{"compound": "a-SiO₂ deposited on GaN", "method": "r²SCAN", "remark": "a learned potential made the glass", "density of the dielectric [g/cm3]": 2.31, "electronic contribution to the insulator's dielectric constant": 2.18}
{"compound": "a-La₀.₆Si₀.₄O₁.₀₃N₀.₄₄ deposited on 4H-SiC", "method": "r²SCAN", "remark": "a learned potential made the glass", "density of the dielectric [g/cm3]": 5.01, "electronic contribution to the insulator's dielectric constant": 3.98}
{"compound": "a-AlLaO₃ deposited on 4H-SiC", "method": "r²SCAN", "remark": "a learned potential made the glass", "density of the dielectric [g/cm3]": 4.78, "electronic contribution to the insulator's dielectric constant": 3.42}
{"compound": "a-PScO₄ deposited on GaN", "method": "r²SCAN", "remark": "a learned potential made the glass", "density of the dielectric [g/cm3]": 2.58, "electronic contribution to the insulator's dielectric constant": 2.66}